Calculations on an O atom (bonded to 4 In; 3.13 Å from the defect) at an O vacancy with one H 2.7 Å away (charge -1; as H on metal; the missing O was bonded to 2 In and 1 Ga; the metals nearest to the vacant site are In at 1.5 Å, Ga at 1.7 Å, In at 2.9 Å, Zn at 3.2 Å and In at 3.3 Å) in amorphous 3:1:1 indium-gallium-zinc oxide with LAK on r²SCAN geometries (remark: such values missed their lab check; a learned potential made the glass; metals trap two of the electrons, and in HSE06 such forms are almost never as stable as charge +1; includes a lasting rearrangement of the glass) yield a ¹⁷O quadrupole coupling constant (C_Q) of 2.94 MHz.